Computed values

With HSE06, we obtain for a sheet of monoclinic Cl<sub>4</sub>MoOTl (C2) (1 layer) a magnetization M of 0.14 μB/atom.
Calculations on Sb-site Zr (ZrSb) in famatinite Cu<sub>3</sub>S<sub>4</sub>Sb (1 in 4) with rev-vdW-DF2 (remark: doubtful: it includes the strain energy of another functional's geometry) yield a substitution energy of -3.97 eV.